{"compound": "monoclinic Bi2MnO8Te", "space_group": "C2/m, no. 12", "method": "r²SCAN+U", "magnetic moment per atom [μB/atom]": 0.00}
{"compound": "monoclinic CaOS2V", "space_group": "C2/m, no. 12", "method": "r²SCAN", "magnetic moment per atom [μB/atom]": 0.10}
{"compound": "hexagonal Mo3Ni2O8", "space_group": "P6_3mc, no. 186", "method": "r²SCAN", "remark": "in its own antiferromagnetic order", "magnetic moment per atom [μB/atom]": 0.00}
{"compound": "monoclinic Br8K2NpSn", "space_group": "P2/m, no. 10", "method": "r²SCAN+rVV10", "magnetic moment per atom [μB/atom]": 0.25}
{"compound": "monoclinic NbTiZr", "space_group": "Pm, no. 6", "method": "r²SCAN", "magnetic moment per atom [μB/atom]": 0.00}
{"compound": "orthorhombic Ba3LaO4", "space_group": "Pmn2_1, no. 31", "method": "r²SCAN", "magnetic moment per atom [μB/atom]": 0.00}
{"compound": "monoclinic titanium difluoride", "space_group": "Pc, no. 7", "method": "r²SCAN+U+rVV10", "magnetic moment per atom [μB/atom]": 0.00}
{"compound": "triclinic Cl6Fe", "space_group": "P-1, no. 2", "method": "r²SCAN+U+rVV10", "magnetic moment per atom [μB/atom]": 0.00}
{"compound": "tetragonal AsBa5Ge2", "space_group": "I4/mcm, no. 140", "method": "r²SCAN", "magnetic moment per atom [μB/atom]": 0.00}
{"compound": "Ca8ZnAl2", "space_group": "C2/m", "method": "r²SCAN", "magnetic moment per atom [μB/atom]": 0.00}
{"compound": "rhombohedral CsF6Te", "space_group": "R-3m, no. 166", "method": "r²SCAN", "magnetic moment per atom [μB/atom]": 0.00}
{"compound": "rhombohedral O12Y6Zr", "space_group": "R-3, no. 148", "method": "r²SCAN", "magnetic moment per atom [μB/atom]": 0.11}
{"compound": "rhombohedral C4Zr5", "space_group": "R-3m, no. 166", "method": "r²SCAN", "magnetic moment per atom [μB/atom]": 0.00}
{"compound": "monoclinic F8HgLi2Na", "space_group": "P2/m, no. 10", "method": "r²SCAN", "magnetic moment per atom [μB/atom]": 0.00}
{"compound": "monoclinic Rb2S3Tc", "space_group": "C2/m, no. 12", "method": "r²SCAN+rVV10", "magnetic moment per atom [μB/atom]": 0.00}
{"compound": "tetragonal MnO4Ru", "space_group": "I4_1md, no. 109", "method": "r²SCAN+U", "magnetic moment per atom [μB/atom]": 0.00}